First-principles data

According to r2SCAN, a (111)-oriented surface of cubic Ca2Nb2O7 (Fd-3m) has a specific surface energy of 1.36 J m-2.
According to r2SCAN+U+rVV10, a (010)-oriented surface of monoclinic Cs2W2O7 (P2_1/c) has a specific surface energy of 0.30 J m-2.
According to r2SCAN, a (01-12)-oriented surface of rhombohedral CoNi6N (R-3) has a work function φ of 4.52 eV.
According to PBEsol, orthorhombic ScGe3 (Cmcm) has an E_f of -0.48 eV per atom.